Calculated properties

Formula & Symmetry & System & Theory & Remark & Electron effective mass [m_0] \\
\hline
Al2 Se4 Te1 & I4/m, No. 87 & - & DFT-LDA & doubtful & 0.28 \\
ordered Li$_{2}$TlI$_{0.5}$Cl$_{2.5}$ & I$\bar{4}$2m, No. 121 & - & HSE06 hybrid DFT & - & 0.82 \\
ordered Cs$_{0.25}$Rb$_{0.75}$ScS$_{2}$ & R3m, No. 160 & - & SG4 & - & 0.74 \\
Br2 Cl1 H1 K2 Rb2 & P2/m, No. 10 & - & r2SCAN meta-GGA & doubtful & 0.84 \\
Y4CuAg3Se8 & P3m1 & - & r2SCAN meta-GGA & - & 0.68 \\
InAl4Sb5 & I-4 & - & DFT (PBEsol) & doubtful & 0.16 \\
S2 Sb2 Se1 & - & two-dimensional crystal & r2SCAN+D4 & - & 0.20 \\
Ba1 Bi1 Cl1 Sr1 & Cm, No. 8 & - & rev-vdW-DF2 & doubtful & 0.18 \\
Al1 N3 Sc2 & I4/mmm, No. 139 & - & r2SCAN meta-GGA & - & 0.26 \\
ordered Al$_{0.75}$Ga$_{0.25}$P$_{0.25}$As$_{0.75}$ & Cm, No. 8 & - & r2SCAN meta-GGA & doubtful & 0.31 \\
Bi1 I2 O2 Y1 & P4mm, No. 99 & - & HSEsol & - & 0.26 \\
Mg3S2Se & Cm & - & mBJ & - & 0.32 \\
ordered CdSnP$_{1.5}$As$_{0.5}$ & C2, No. 5 & - & r2SCAN+rVV10 & - & 0.05 \\
H1 S1 Se1 V1 & Pm, No. 6 & - & vdW-DF2 & doubtful & 1.21 \\
InRhBr6 & C2 & - & r2SCAN+D3(BJ) & - & 1.82 \\
Sc2In2GaN5 & C2/m & - & DFT (PBEsol) & doubtful & 0.19 \\